DFT results

Task: estimate the r2SCAN result for a monoclinic GeO2(011) slab.
Answer: surface energy σ 1.3 J m⁻²

Q: What does r²SCAN+U give for LiCuMgCrO4 (P2/m)?
A: The ΔE_f is -2.1 eV atom⁻¹.

Task: estimate the r²SCAN+rVV10 result for GaSb3SnZn (I4mm).
Answer: mass density 6.92 g/cm3, formation energy with respect to competing phases 221 meV/atom, cohesive energy (E_coh) 2.66 eV atom⁻¹ and DOS(E_F) 0.54 per eV per atom

Q: What does r2SCAN give for Co8Ni3 (C2/m)?
A: The largest local moment is 2.01 μB, the μ_0M is 1.66 T, the modulus of the electron spin polarization P(E_F) is 66 % and the magnetic energy difference ΔE = E_other − E_FM (lowest-energy other order) is 68 meV per magnetic atom.

Q: What does r2SCAN give for ZrOs8B (P-31m)?
A: The shear modulus is 117 GPa and the Young modulus is 316 GPa.

Q: What does r²SCAN+rVV10 give for Cu2O5Sn (P2/c)?
A: The magnetic moment is 0.0 μ_B/atom.

Task: estimate the r2SCAN result for Ba2O4V (I4/mmm).
Answer: shear modulus 51 GPa and Young modulus 130 GPa

Task: estimate the PBEsol result for a CMnMo(11-1) slab (P2_1/c).
Answer: surface energy σ 2.6 J m⁻²

Q: What does r2SCAN give for Ag4CaMgO4 (P6_3/mmc)?
A: The magnetic moment is 0.0 μ_B/atom.

Task: estimate the r²SCAN+rVV10 result for TeV (P6_3/mmc).
Answer: mean atomic volume 23 Å³/atom

Task: estimate the r2SCAN result for SrRhAl (Imma).
Answer: mass density 5.92 g/cm3, formation energy with respect to competing phases 311 meV/atom, cohesive energy (E_coh) 4.08 eV atom⁻¹ and DOS(E_F) 0.52 per eV per atom

Q: What does r²SCAN+U give for CoO4PdSr2 (Pm)?
A: The mass density is 5.63 g/cm3 and the formation energy with respect to competing phases is 93 meV/atom.

Q: What does r²SCAN+rVV10 give for HfTi2Se4 (Pnnm)?
A: The bulk elastic modulus is 91 GPa.

Task: estimate the r²SCAN+U+rVV10 result for CsFeO6Ti2 (Immm).
Answer: magnetic moment 0.0 μ_B/atom

Q: What does AMSET (on r²SCAN's bands) give for AgAl2LiTe4 (Pc)?
A: The electron mobility μ_n in the solar cell is 56.2 cm²/Vs and the μ_h in the photovoltaic cell is 64.0 cm²/Vs.

Task: estimate the r2SCAN result for a HMnPd4(151) slab (C222).
Answer: surface energy σ 1.3 J m⁻²

Q: What does r2SCAN give for CrO4Ta (Pmmm)?
A: The ΔE_f is -2.7 eV atom⁻¹.

Task: estimate the r2SCAN result for AlCr2Te4 (P-3m1).
Answer: shear modulus 19 GPa and Young modulus 50 GPa

Q: What does PBEsol+DMFT at 600 K with a fixed double counting give for perovskite CaCoH3 (double counting: fixed, kelvin: 600)?
A: The DMFT magnetic-ion character of the band-edge states (lesser of the two edge values, 0 if there is no gap or a broad band defines it) is 0.00 %.

Q: What does r2SCAN give for GeIn2 (P-4m2)?
A: The mean atomic volume is 25 Å³/atom.

Q: What does r2SCAN give for As2CCa5 (P2_1)?
A: The ΔE_f is -0.9 eV atom⁻¹.

Task: estimate the r²SCAN+rVV10 result for CuNiFeKrS4 (P1) (remark: the magnetic order is undecided).
Answer: magnetic moment 0.1 μ_B/atom

Q: What does r²SCAN+rVV10 give for Cr2PdRb2Te4 (P4_2/nnm)?
A: The mean atomic volume is 31 Å³/atom.

Q: What does r²SCAN+rVV10 give for Ag2InO6Sb (P-1)?
A: The mass density is 7.07 g/cm3, the formation energy with respect to competing phases is 50 meV/atom, the cohesive energy (E_coh) is 3.99 eV atom⁻¹ and the DOS(E_F) is 0.08 per eV per atom.